We ran r2SCAN on PtInGa in P4/nmm and found that its density is 10.73 g/cm³, its mean distance to the nearest neighbour is 2.640 Å, its lattice constant a is 4.362 Å, its lattice constant c is 6.178 Å and its mean distance from the Ga site to its 4 nearest neighbours is 2.567 Å. When Ca2NbBiO6 in No. 146 is calculated with r2SCAN, the density is 5.493 g/cm³, the mean distance to the nearest neighbour is 2.092 Å, the lattice constant a is 5.710 Å, the lattice constant c is 15.35 Å and the mean distance from the Nb site to its 6 nearest neighbours is 2.026 Å. We ran r2SCAN on GaBAl3O8 in No. 8 and found that its density is 3.873 g/cm³, its mean distance to the nearest neighbour is 1.694 Å, its lattice constant a is 9.911 Å, its lattice constant b is 5.549 Å, its lattice constant c is 4.785 Å and its β of the conventional cell is 109.4 °. When NbVPt2 in No. 123 is calculated with PBEsol, the density is 15.01 g/cm³, the mean distance to the nearest neighbour is 2.707 Å, the lattice constant a is 2.726 Å, the lattice constant c is 23.85 Å and the mean distance from the Nb site to its 12 nearest neighbours is 2.801 Å.